Simulation summary

1. Nb2Cr2C3Si (P3m1, no. 156): DFT-r2SCAN lattice parameter a 3.086 angstrom, lattice constant c 22.21 angstrom
2. RuNi3Co2 (P4/mmm, no. 123): DFT-PBEsol lattice parameter a 2.481 angstrom, lattice constant c 10.70 angstrom, ρ 9.959 g/cm^3, average distance from each atom to its closest neighbor 2.466 angstrom, avg. distance from Ru to its 12 NNs 2.546 angstrom
3. SnCsSb (P63mc, no. 186): DFT-HSE06 lattice parameter a 4.485 angstrom, lattice constant c 14.33 angstrom, ρ 4.967 g/cm^3, average distance from each atom to its closest neighbor 3.224 angstrom, minimum atomic pair distance r_min 2.932 angstrom
4. TiCr2 (Fd-3m), Be substituting for Cr, 1 in 16: DFT-r2SCAN lattice parameter a 6.804 angstrom, mean dopant–neighbour distance over the 6 closest atoms 2.399 angstrom, per-atom volume change ΔV/V0 -0.820 %
5. Ru6TaTi (P4/mmm, no. 123), point defect Pd_Ru (next to 8 Ru and 4 Ti), 1 out of 24: DFT-r2SCAN lattice parameter a 3.843 angstrom, lattice constant c 7.766 angstrom, mean dopant–neighbour distance over the 12 closest atoms 2.739 angstrom, per-atom volume change ΔV/V0 0.266 %
6. G-phase Al12Mn, point defect Bi_Mn, 1 out of 4: DFT-r2SCAN lattice parameter a 7.530 angstrom, mean dopant–neighbour distance over the 12 closest atoms 2.976 angstrom, per-atom volume change ΔV/V0 4.730 %
7. Cr3Si-type Mo3Si, point defect W_Mo, 1 out of 24: DFT-r2SCAN lattice parameter a 4.886 angstrom, mean dopant–neighbour distance over the 14 closest atoms 2.838 angstrom, per-atom volume change ΔV/V0 0.077 %
8. Ru7Zr4Ge6 (Im-3m, no. 229), point defect Si_Ge, 1 out of 12: DFT-r2SCAN lattice parameter a 8.130 angstrom, mean dopant–neighbour distance over the 5 closest atoms 2.476 angstrom, per-atom volume change ΔV/V0 -0.274 %
9. RhNb (P4/mmm, no. 123), point defect Pt_Rh, 1 out of 16: DFT-r2SCAN lattice parameter a 2.849 angstrom, lattice constant c 3.860 angstrom, mean dopant–neighbour distance over the 12 closest atoms 2.826 angstrom, per-atom volume change ΔV/V0 0.207 %
10. HfCu2P2 (P-3m1, no. 164), point defect Ta_Hf, 1 out of 6: DFT-r2SCAN lattice parameter a 3.765 angstrom, lattice constant c 6.132 angstrom, mean dopant–neighbour distance over the 6 closest atoms 2.612 angstrom, per-atom volume change ΔV/V0 -0.943 %
11. Ti7V3Si6 (P-62m), Nb substituting for V, 1 in 6: DFT-r2SCAN lattice parameter a 7.411 angstrom, lattice constant c 5.066 angstrom, mean dopant–neighbour distance over the 5 closest atoms 2.675 angstrom, per-atom volume change ΔV/V0 0.632 %
12. Cs2PoI6 (Fm-3m, no. 225), point defect Ta_Po, 1 out of 4: DFT-r2SCAN lattice parameter a 11.94 angstrom, mean dopant–neighbour distance over the 6 closest atoms 2.804 angstrom, per-atom volume change ΔV/V0 -1.611 %
13. W2Nb5 (I4/mmm, no. 139): DFT-r2SCAN lattice parameter a 3.241 angstrom, lattice constant c 23.04 angstrom, ρ 11.42 g/cm^3, average distance from each atom to its closest neighbor 2.808 angstrom, minimum atomic pair distance r_min 2.757 angstrom
14. HfSi2C3 (P3m1, no. 156), point defect B_Si (site 3 of 4), 1 out of 16: DFT-r2SCAN lattice parameter a 3.213 angstrom, lattice constant c 16.11 angstrom, mean dopant–neighbour distance over the 4 closest atoms 1.838 angstrom, per-atom volume change ΔV/V0 -0.988 %
15. Ni4CoFe3 (R3m, no. 160), point defect Cu_Ni (site 3 of 4), x_Cu = 25%: DFT-PBEsol lattice parameter a 2.463 angstrom, lattice constant c 48.69 angstrom, mean dopant–neighbour distance over the 12 closest atoms 2.490 angstrom, per-atom volume change ΔV/V0 1.079 %
16. ZnTiHfN (Cmcm, no. 63): DFT-r2SCAN lattice parameter a 3.138 angstrom, b 16.71 angstrom, lattice constant c 4.163 angstrom, ρ 9.302 g/cm^3, average distance from each atom to its closest neighbor 2.215 angstrom, avg. distance from Ti to its 4 NNs 2.103 angstrom